First-principles data

ε-Bi₂O₃ (ε = +2% along [100], all other strain components zero) was studied in GW (G0W0@r²SCAN), where its optical absorption threshold at 10 per micron equals 4.133 eV, its spectral reflectance at 589 nm equals 15.52 %, its refractive index n (λ = 589 nm) equals 2.300, its absorption index k at 589 nm equals 0.000, its refractive index n (λ = 193 nm) equals 2.447 and its absorption index k at 193 nm equals 1.531. Experiment gives unstrained Bi2O3 (α (bismite), P21/c) a refractive index of 2.42 (at 589 nm).

Within HSE06 hybrid DFT, cubic perovskite SrNiO₃ (remark: doubtful) is found to have an E_f of -1.52 eV per atom.

Within r²SCAN+D3(BJ), CS₂ (No. 136) (1.5 GPa) is found to have an average volume per atom of 22.9 Å³/atom.

Within DFT (PBEsol), W2MnPtNi2 (P4mm) (-0.8% biaxial strain in the (100) plane) is found to have a D(E) averaged from about 0.4 eV below to about 0.4 eV above E_F of 0.910 states/eV per atom, a largest single-site spin moment (m_max) of 2.616 μ_B, an energy relative to the unstrained structure of 2.589 meV per atom and an average in-plane stress (σ_xx + σ_yy)/2 (tensile > 0) of -3.957 GPa.